* borophosphosilicate glass (BPSG) with 3 B and 2 P atoms per 14 Si atoms (Si28B6P4O75 cell), reaction Si-O + HF → Si-F + H-O of one molecule with one Si-O bond, attack on the Si of an SiO4 unit at one 1.6 Å bond chosen for a low saddle point, leaving O shared by 2 Si with a bridging angle of 138°: r2SCAN on r2SCAN+rVV10 geometries (remark: barely checked against measurements; the glass is a bond-switching model; probably about 0.2 eV too low, to judge by coupled cluster on molecules; the highest of 2 saddles) TS energy (relative to the isolated molecule and bare glass) 0.63 eV, reaction barrier measured from the molecule's most stable state beside the bond 0.89 eV
* gas-phase dissociative ionization e⁻ + Hf(vinyl)Cl3 → HfCl3⁺ + C2H3 + 2 e⁻: B2GP-PLYP-D3(BJ)//ωB97X-D3(BJ) (remark: not checked against measurements) thermodynamic energy threshold E_thr at 0 K 11.55 eV
* AlHF2 adspecies on the Al termination of Al3Ta(110): rev-vdW-DF2 adsorption-induced change in zero-point energy 0.02 eV, net QTAIM charge on the adsorbate -0.84 e, adsorbate-induced work function change, one adsorbate per 1.4 nm² 0.33 eV, highest harmonic vibrational frequency of the adsorbate 1849 1/cm
* antiperovskite Y3TlC in Pm-3m, #221, relaxed using the r2SCAN functional: LAK (remark: its Fermi surface is small, so slight doping could change this greatly) G/A (ballistic) across (001) 0.0259 ×10¹⁵ S/m², G/A (ballistic) across (110) 0.0234 ×10¹⁵ S/m², G/A (ballistic) across (111) 0.0240 ×10¹⁵ S/m²